Calculated properties

cubic Ti3AlO (space group Pm-3m, #221)
functional: r²SCAN
atomic volume: 13.8 Å³/atom

pseudocubic C3P4
functional: r²SCAN+rVV10
atomic volume: 10.5 Å³/atom